{"compound": "orthorhombic ScTi2N3 (scandium titanium nitride)", "space_group": "Immm", "system": "wavelength: 633, thickness: 10", "method": "DFT (r2SCAN)", "CIELAB a*": 37, "b* value": 33, "chroma C*": 50, "fraction of incident solar radiation absorbed by a flat surface [%]": 35, "luminous transmittance in daylight (10 nm film) [%]": 81, "hyperbolic window width ΔE [eV]": 0.00}